Calculated properties

chalcopyrite AgGaSe2 (No. 122) / r²SCAN+rVV10 / heat of formation -0.52 eV per atom [expt.: formation enthalpy -0.6203 eV/atom (298 K, EMF)]
ZrO2 (Pca21), (100) surface / r2SCAN meta-GGA (remark: perhaps lowered by a distortion) / γ_surf 1.45 J/m² [expt.: ZrO2 (phase not stated): mean surface energy 0.6 J/m²]
Dy4MgS7 (No. 8) / r2SCAN meta-GGA / heat of formation -2.27 eV per atom
RaCuCdF7 (No. 14) / r²SCAN+U / average volume per atom 14.3 Å3/atom